crystal	space group	functional	result
CoCdLi2F6	R3	HSE	calculated minimum direct band gap 4.47 eV
MoTi3Bi6O18	P1	r²SCAN	energy above the convex hull 5 meV atom⁻¹; E_coh 5.13 eV atom⁻¹; calculated density 8.04 g/cm³; DFT+SOC formation energy -2.006 eV atom⁻¹
SbAsO4	P21/m	HSE	calculated minimum direct band gap 4.91 eV; calculated SOC-corrected band gap 4.65 eV; calculated direct band gap with SOC 4.87 eV
NiRbAsF6	P3	r2SCAN+U	per-atom electron population of the occupied Rb(4p) states 6.0; centroid of the occupied Rb 4p PDOS (E_VBM = 0) -8.27 eV; per-atom electron population of the occupied Ni(3d) states 8.1; centroid of the occupied Ni 3d PDOS (E_VBM = 0) -2.30 eV; per-atom electron population of the occupied As(4s) states 1.7; centroid of the occupied As 4s PDOS (E_VBM = 0) -7.22 eV